Simulation summary

Task: estimate the HISS result for As incorporated on the N sublattice (site 2 of 2) in ditantalum nitride (space group P-31m) (1 in 9).
Answer: D(E) averaged from about 0.4 eV below to about 0.4 eV above E_F 0.284 states/eV per atom

Task: estimate the DFT (r2SCAN) result for a neutral W-on-Ti antisite defect (next to 8 Ti and 6 W) in Ti₃W₅ (space group C2/m) (24-atom cell).
Answer: D(E) averaged from about 0.4 eV below to about 0.4 eV above E_F 0.866 states/eV per atom

Task: estimate the HSEsol result for a neutral Cs vacancy in CsSnSb (space group C2/m) (36-atom cell).
Answer: D(E) averaged from about 0.4 eV below to about 0.4 eV above E_F 0.170 states/eV per atom

Q: What does DFT (LDA) give for UOs₃B₂ (space group P6/mmm)?
A: The D(E) averaged from about 0.4 eV below to about 0.4 eV above E_F is 0.898 states/eV per atom and the maximum local spin moment is 0.000 Bohr magnetons.

Task: estimate the DFT (LDA) result for YPdZn4 (space group F-43m).
Answer: D(E) averaged from about 0.4 eV below to about 0.4 eV above E_F 0.541 states/eV per atom

Q: What does DFT (r2SCAN) give for a neutral Zn-on-Rh antisite defect in HfRh₂Zn (space group P4/mmm) (32-atom cell)?
A: The D(E) averaged from about 0.4 eV below to about 0.4 eV above E_F is 0.350 states/eV per atom.

Task: estimate the rMS-RPBEl result for 2H-tantalum diselenide (space group P6₃/mmc).
Answer: D(E) averaged from about 0.4 eV below to about 0.4 eV above E_F 0.632 states/eV per atom

Q: What does hybrid DFT (HSE06) give for Pd incorporated on the Mo sublattice in AlB2-type molybdenum diboride (12.5% Pd)?
A: The D(E) averaged from about 0.4 eV below to about 0.4 eV above E_F is 0.328 states/eV per atom.

Q: What does vdW-DF-cx give for Nb₆SnS₈ (space group P-3)?
A: The D(E) averaged from about 0.4 eV below to about 0.4 eV above E_F is 0.346 states/eV per atom.

Task: estimate the rev-vdW-DF2 result for Hf₃TaS₂Se₆ (space group P2/m).
Answer: D(E) averaged from about 0.4 eV below to about 0.4 eV above E_F 0.298 states/eV per atom

Q: What does DFT (r2SCAN) give for a neutral Se vacancy in Pd₃Se₂ (space group R32) (45-atom cell)?
A: The D(E) averaged from about 0.4 eV below to about 0.4 eV above E_F is 0.455 states/eV per atom.

Task: estimate the SCAN result for Nb6RhNi (space group Pm-3).
Answer: D(E) averaged from about 0.4 eV below to about 0.4 eV above E_F 0.872 states/eV per atom

Q: What does MS-PBEl give for CaMgSc2Zn4 (space group R-3m)?
A: The D(E) averaged from about 0.4 eV below to about 0.4 eV above E_F is 0.513 states/eV per atom.

Task: estimate the HSEsol result for a neutral vanadium-on-W antisite defect (site 2 of 2) in V₂W₃N₅ (space group P-6m2) (40-atom cell).
Answer: D(E) averaged from about 0.4 eV below to about 0.4 eV above E_F 0.331 states/eV per atom

Task: estimate the DFT-PBEsol result for a neutral Sr vacancy in SrPd₂Ga (space group P6₃/mmc) (32-atom cell).
Answer: D(E) averaged from about 0.4 eV below to about 0.4 eV above E_F 0.434 states/eV per atom

Q: What does EV93 give for Al incorporated on the Co sublattice in Zr₂CoNi (space group P2₁/m) (12.5% Al)?
A: The D(E) averaged from about 0.4 eV below to about 0.4 eV above E_F is 0.812 states/eV per atom.

Task: estimate the vdW-DF2 result for alpha-NbPd₃.
Answer: D(E) averaged from about 0.4 eV below to about 0.4 eV above E_F 0.537 states/eV per atom

Q: What does DFT (r2SCAN) give for Fe₄Pt₃Ni₇ (space group P4/mmm)?
A: The D(E) averaged from about 0.4 eV below to about 0.4 eV above E_F is 0.861 states/eV per atom, the degree of spin polarisation around E_F is -58.71 % and the maximum local spin moment is 2.976 Bohr magnetons.

Task: estimate the DFT-PBEsol result for Ti incorporated on the Ir sublattice in rutile iridium oxide (1 in 8).
Answer: D(E) averaged from about 0.4 eV below to about 0.4 eV above E_F 0.420 states/eV per atom

Task: estimate the DFT (r2SCAN) result for Hg incorporated on the Ga sublattice in Ti₃Pt₂Ga (space group P4/mmm) (1 in 4).
Answer: D(E) averaged from about 0.4 eV below to about 0.4 eV above E_F 0.920 states/eV per atom

Q: What does HSE03 give for W incorporated on the Zr sublattice in Y₃Zr₂N₄ (space group P-3m1) (1 in 8)?
A: The D(E) averaged from about 0.4 eV below to about 0.4 eV above E_F is 0.319 states/eV per atom.

Task: estimate the DFT-PBEsol result for hafnium nitride (space group P6₃/mmc).
Answer: D(E) averaged from about 0.4 eV below to about 0.4 eV above E_F 0.241 states/eV per atom

Q: What does hybrid DFT (HSE06) give for a neutral Sb vacancy in Hf₃Zr₃CoSb₂ (space group P-62m) (27-atom cell)?
A: The D(E) averaged from about 0.4 eV below to about 0.4 eV above E_F is 0.652 states/eV per atom.

Task: estimate the hybrid DFT (HSE06) result for a neutral Ge-on-C antisite defect in ordered Sn₀.₅Si₂Ge₁.₅C (space group Cm) (30-atom cell).
Answer: D(E) averaged from about 0.4 eV below to about 0.4 eV above E_F 0.104 states/eV per atom